DFT results

DFT (PBEsol) gives Zr6C (#162) an energy of formation of -0.23 eV per atom.
MACE-MPA-0 (machine-learned potential) gives SrBaO4 (C2/m) an energy of formation of -2.04 eV per atom.